1. RuV₂ in I4/mmm, tetragonal: PBEsol elastic constant C13 155.9 GPa, elastic constant C33 448.8 GPa, elastic constant C44 105.5 GPa, Poisson's ratio (Hill average) 0.305, longitudinal speed of sound in a polycrystal 6.872 km/s, transverse speed of sound in a polycrystal 3.639 km/s
2. Ag₂Sb₂SeS₅ in Cm, monoclinic, pressurized to 3 GPa: SevenNet-0 (machine-learned potential) (remark: doubtful: it relaxed to a cell whose proportions differ from the given one's by over 8%) volume 23.2 Å³ per atom